Computed values

Calculations on polar orthorhombic (Pca21) ZrO2 with Zn on 3.12% of the cation sites and compensating vacancies on 1.56% of the O sites ((001) film, +2% biaxial strain, Zr31ZnO63 SQS cell, single domain, axis 1 = long axis, axis 3 ∥ P (fluorite reference)) with r²SCAN+rVV10 (remark: not checked against measurements) yield an elastic stiffness C11 of 243 GPa, an elastic stiffness C22 of 348 GPa, an elastic stiffness C33 of 342 GPa, an elastic stiffness C23 of 107 GPa, an elastic stiffness C13 of 73 GPa and an elastic stiffness C12 of 72 GPa.